Calculated properties

tetragonal intermetallic Ru2Al3 (I4/mmm, No. 139), free-standing [100] NW (diameter 1.34 nm), Al19Ru13 per period, 32 atoms in total | PBEsol on rescaled r²SCAN geometries (remark: not checked against measurements) | energy ΔE above the bulk crystal at T = 0 K with Ru metal as the reservoir for atoms in excess of stoichiometry: 0.618 eV atom⁻¹ | surface energy per nominal area at 0 K (excess atoms referenced to Ru metal): 2.46 J/m^2
hexagonal tantalum silicide (TaSi2) (P6222, No. 180), free-standing (10-11) slab, 0.43 nm thick,, 11-atomic-layer slab with two Si-terminated surfaces, each cleaved 0.67 Å above the underlying Si layer | RPBE on rescaled r²SCAN geometries (remark: not checked against measurements) | formation energy per atom relative to the bulk compound at 0 K (chemical potential of excess atoms taken from silicon in the diamond structure): 0.763 eV atom⁻¹ | excess energy per unit nominal surface area at 0 K with diamond-structure silicon as the reference for surplus atoms: 1.78 J/m^2